When Li2CdLa3Pd3 [Amm2] is calculated with OFR2, the density of states within about 0.4 eV of the Fermi level is 0.669 states/eV per atom.

We ran r2SCAN+D3(BJ) on Ag5Al4 [I4/mmm] and found that its density of states within about 0.4 eV of the Fermi level is 0.311 states/eV per atom.